| Formula | Symmetry | Functional | Result |
|---|---|---|---|
| Rb2ZnNiF6 | Fm-3m | r2SCAN+U shifted to the HSE06 gap | direct absorption onset at α = 10 μm⁻¹ 7.05 eV; direct absorption coefficient at 589 nm 0.00 per μm; ideal solar cell efficiency for a 0.5 μm thick absorber with direct absorption only 0.0 % |
| cubic CaCl6Cs2Sr | Fm-3m, cubic | r2SCAN+rVV10 shifted to the HSE06 gap | direct absorption onset at α = 10 μm⁻¹ 7.36 eV; direct absorption coefficient at 589 nm 0.00 per μm; ideal solar cell efficiency for a 0.5 μm thick absorber with direct absorption only 0.0 % |
| cubic LuGG | Ia-3d, cubic | r2SCAN shifted to the HSE06 gap | direct absorption onset at α = 10 μm⁻¹ 6.07 eV; direct absorption coefficient at 589 nm 0.00 per μm; ideal solar cell efficiency for a 0.5 μm thick absorber with direct absorption only 0.0 % |
| cubic CoF6MgTl2 | Fm-3m, cubic | r2SCAN+U shifted to the HSE06 gap | direct absorption onset at α = 10 μm⁻¹ 5.76 eV; direct absorption coefficient at 589 nm 0.00 per μm; ideal solar cell efficiency for a 0.5 μm thick absorber with direct absorption only 0.0 % |
| cubic CeO6PtRa2 | Fm-3m, cubic | r2SCAN shifted to the HSE06 gap | direct absorption onset at α = 10 μm⁻¹ 3.36 eV; direct absorption coefficient at 589 nm 0.00 per μm; ideal solar cell efficiency for a 0.5 μm thick absorber with direct absorption only 2.6 % |
| NaTl2IrF6 | Fm-3m | r2SCAN shifted to the HSE06 gap + SOC | direct absorption onset at α = 10 μm⁻¹ 5.98 eV; direct absorption coefficient at 589 nm 0.00 per μm; ideal solar cell efficiency for a 0.5 μm thick absorber with direct absorption only 0.7 % |
| monoclinic Ag3Br2Cl3 | Cm, monoclinic | r2SCAN+rVV10 shifted to the HSE06 gap | direct absorption onset at α = 10 μm⁻¹ 0.49 eV; direct absorption coefficient at 589 nm 32 per μm; ideal solar cell efficiency for a 0.5 μm thick absorber with direct absorption only 8.9 % |
| cubic Br6Cs2IrTl | Fm-3m, cubic | r2SCAN+rVV10 shifted to the HSE06 gap | direct absorption onset at α = 10 μm⁻¹ 3.39 eV; direct absorption coefficient at 589 nm 0.00 per μm; ideal solar cell efficiency for a 0.5 μm thick absorber with direct absorption only 5.6 % |
| Rb2NaInF6 | Fm-3m | r2SCAN shifted to the HSE06 gap | direct absorption onset at α = 10 μm⁻¹ 8.40 eV; direct absorption coefficient at 589 nm 0.00 per μm; ideal solar cell efficiency for a 0.5 μm thick absorber with direct absorption only 0.0 % |
| Cs2BaZnF6 | Fm-3m | r2SCAN shifted to the HSE06 gap | direct absorption onset at α = 10 μm⁻¹ 9.30 eV; direct absorption coefficient at 589 nm 0.00 per μm; ideal solar cell efficiency for a 0.5 μm thick absorber with direct absorption only 0.0 % |
| vacancy-ordered double perovskite cesium hexachlorotechnetate(IV) | - | r2SCAN+rVV10 shifted to the HSE06 gap | direct absorption onset at α = 10 μm⁻¹ 3.57 eV; direct absorption coefficient at 589 nm 0.00 per μm; ideal solar cell efficiency for a 0.5 μm thick absorber with direct absorption only 0.8 % |
| cubic F8MgMn3 | Pm-3m, cubic | r2SCAN+U shifted to the HSE06 gap | direct absorption onset at α = 10 μm⁻¹ 7.78 eV; direct absorption coefficient at 589 nm 0.00 per μm; ideal solar cell efficiency for a 0.5 μm thick absorber with direct absorption only 0.0 % |
| monoclinic C16H10Cl2N2O4 | P2_1/c, monoclinic | r2SCAN+rVV10 shifted to the HSE06 gap | direct absorption onset at α = 10 μm⁻¹ 1.89 eV; ideal solar cell efficiency for a 0.5 μm thick absorber with direct absorption only 13.9 % |
| Ba2MgUO6 | Fm-3m | r2SCAN shifted to the HSE06 gap + SOC | direct absorption onset at α = 10 μm⁻¹ 5.01 eV; direct absorption coefficient at 589 nm 0.00 per μm; ideal solar cell efficiency for a 0.5 μm thick absorber with direct absorption only 0.4 % |
| cubic F6NiPbRb2 | Fm-3m, cubic | r2SCAN+U shifted to the HSE06 gap | direct absorption onset at α = 10 μm⁻¹ 5.75 eV; direct absorption coefficient at 589 nm 0.00 per μm; ideal solar cell efficiency for a 0.5 μm thick absorber with direct absorption only 0.0 % |
| Zn3NF3 | Pm-3m | r2SCAN shifted to the HSE06 gap | direct absorption onset at α = 10 μm⁻¹ 4.90 eV; direct absorption coefficient at 589 nm 0.00 per μm; ideal solar cell efficiency for a 0.5 μm thick absorber with direct absorption only 0.0 % |